Computed values

When LiLa2AuO2Se2 (P-4m2) is calculated with WC, the calculated widest DOS gap near the Fermi level E_F is 1.265 eV and the calculated occupied-unoccupied gap is 1.265 eV. We ran r2SCAN on a neutral native cadmium interstitial in MgCdSSe (Cm, no. 8) (36-atom cell) and found that its calculated widest DOS gap near the Fermi level E_F is 1.370 eV and its calculated occupied-unoccupied gap is 0.922 eV. When LaCuOTe (P4/nmm, no. 129) is calculated with evGW@r²SCAN, the calculated widest DOS gap near the Fermi level E_F is 2.917 eV and the calculated occupied-unoccupied gap is 2.917 eV. Measurements on LaCuOTe (P4/nmm) find a band gap of 2.4 eV (indirect). When a substitutional nickel impurity at the silicon site (site 2 of 2) in 4H-SiC (1 in 16) is calculated with MS1 (remark: doubtful: the moment doesn't fit the electron count, so bands are partly filled on this k-mesh), the calculated widest DOS gap near the Fermi level E_F is 0.780 eV and the calculated occupied-unoccupied gap is 0.000 eV. When undoped SiC (4H, P63mc) is measured, the band gap is 3.3 eV. When a substitutional germanium impurity at the phosphorus site in Na₃MgHP₂O₈ (P1̄, no. 2) (1 in 6) is calculated with BEEF-vdW, the calculated widest DOS gap near the Fermi level E_F is 4.567 eV and the calculated occupied-unoccupied gap is 0.276 eV. We ran optPBE-vdW on a neutral palladium vacancy defect in RaPdO₂ (Cmcm, no. 63) (32-atom cell) (remark: doubtful: the moment doesn't fit the electron count, so bands are partly filled on this k-mesh) and found that its calculated widest DOS gap near the Fermi level E_F is 0.875 eV and its calculated occupied-unoccupied gap is 0.000 eV. We ran CAM-B3LYP on Ti2Fe2IrRhAl2 (P-4m2) and found that its calculated widest DOS gap near the Fermi level E_F is 3.866 eV and its calculated occupied-unoccupied gap is 3.866 eV. We ran r2SCAN on SrBeAsH (P3m1) and found that its calculated widest DOS gap near the Fermi level E_F is 1.882 eV and its calculated occupied-unoccupied gap is 1.882 eV. We ran PBE0 on a substitutional mercury impurity at the zinc site (site 2 of 3) in CsCdZn₃As₃ (Pmm2, no. 25) (1 in 12) and found that its calculated widest DOS gap near the Fermi level E_F is 1.198 eV and its calculated occupied-unoccupied gap is 1.198 eV. When a substitutional antimony impurity at the nickel site in Ni₂Mn₃O₈ (C2/m, no. 12) (1 in 8) is calculated with PBEsol (remark: doubtful: the moment doesn't fit the electron count, so bands are partly filled on this k-mesh), the calculated widest DOS gap near the Fermi level E_F is 0.209 eV and the calculated occupied-unoccupied gap is 0.000 eV. When V substituting for Mo (site 1 of 2) in MgZnMo2O8 (P2) (1 in 4) is calculated with HSE03, the calculated widest DOS gap near the Fermi level E_F is 2.651 eV, the net spin magnetisation per cell is 1 Bohr magnetons and the largest single-site spin moment (m_max) is 0.326 Bohr magnetons. When a neutral bromine vacancy defect in RbMnCl₂Br (I4/mcm, no. 140) (30-atom cell) is calculated with r²SCANh, the calculated widest DOS gap near the Fermi level E_F is 3.905 eV and the calculated occupied-unoccupied gap is 0.000 eV. We ran LDA on a neutral tellurium vacancy defect (site 3 of 3) in In₈Te₃Se₄S (P3m1, no. 156) (48-atom cell) and found that its calculated widest DOS gap near the Fermi level E_F is 0.293 eV and its calculated occupied-unoccupied gap is 0.293 eV. When rock-salt PbSe is calculated with PBE0-1/3, the calculated widest DOS gap near the Fermi level E_F is 1.714 eV and the calculated occupied-unoccupied gap is 1.714 eV. Experiment gives it a band gap of 0.27 eV (halite). When KNa₂LaCl₆ (R3, no. 146) is calculated with PBE0, the calculated widest DOS gap near the Fermi level E_F is 7.538 eV and the calculated occupied-unoccupied gap is 7.538 eV. We ran evGW0@r²SCAN on Te substituting for Se in LiInSe2 (I41/amd) (1 in 16) and found that its calculated widest DOS gap near the Fermi level E_F is 0.907 eV and its calculated occupied-unoccupied gap is 0.907 eV. Experimentally, undoped LiInSe2 (Pna21) has a band gap of 2.86 eV. We ran B1WC on Zn₃Mo₂O₉ (P2₁/m, no. 11) and found that its calculated widest DOS gap near the Fermi level E_F is 4.379 eV and its calculated occupied-unoccupied gap is 4.379 eV. When a substitutional carbon impurity at the germanium site in SnGeSi (I4̄m2, no. 119) (25% C) is calculated with HSE06, the calculated widest DOS gap near the Fermi level E_F is 0.357 eV and the calculated occupied-unoccupied gap is 0.357 eV. We ran HSE06 on a neutral cadmium vacancy defect (site 2 of 2) in Cd₂HgS₃ (P6₃mc, no. 186) (36-atom cell) (remark: doubtful: the k-mesh, or the interpolation on it, may be too coarse) and found that its calculated widest DOS gap near the Fermi level E_F is 1.113 eV. We ran N12 on AlN (F4̄3m, no. 216) and found that its calculated widest DOS gap near the Fermi level E_F is 3.225 eV and its calculated occupied-unoccupied gap is 3.225 eV. Measurements on it find a band gap of 5.34 eV (zinc blende, indirect). We ran HSE12 on Be substituting for Cd in CdSiP2 (I-42d) (1 in 8) and found that its calculated widest DOS gap near the Fermi level E_F is 2.116 eV and its calculated occupied-unoccupied gap is 2.116 eV. In experiments on undoped CdSiP2 (I-42d), the band gap is 2.2 eV. We ran B3PW91 on Ba₅Nb₄O₁₅ (P3̄m1, no. 164) and found that its calculated widest DOS gap near the Fermi level E_F is 4.534 eV and its calculated occupied-unoccupied gap is 4.534 eV. In the lab, Ba5Nb4O15 (P-3m1) shows a band gap of 3.8 eV. We ran HSE06 on a neutral native gallium interstitial in Ga₄AlP₃Sb₂ (Cm, no. 8) (30-atom cell) and found that its calculated widest DOS gap near the Fermi level E_F is 1.295 eV and its calculated occupied-unoccupied gap is 0.000 eV. We ran HSE06 on Cd₂Zn₂Se₃Te (C2, no. 5) and found that its calculated widest DOS gap near the Fermi level E_F is 1.717 eV and its calculated occupied-unoccupied gap is 1.717 eV.